[PET-OMat-S (machine-learned potential)] Au6InSn in Cmmm, orthorhombic: bulk modulus B0 = 92 GPa
[PBEsol] ditungsten nitride in P42/mnm, tetragonal: mean atomic volume = 12.3 Å³/atom
[MACE-MPA-0 (machine-learned potential)] Zr2PdMn3Al2 in P3m1: Voigt–Reuss–Hill shear modulus = 34.26 GPa, E_Hill = 89.88 GPa, c11 = 132.7 GPa, c12 = 79.31 GPa, c13 = 51.76 GPa, c33 = 101.7 GPa
[HSE06] Hf7AlC2N2 in Pmm2, +1.5% biaxial strain in the (001) plane: DOS within ~0.4 eV of EF = 0.344 states/eV per atom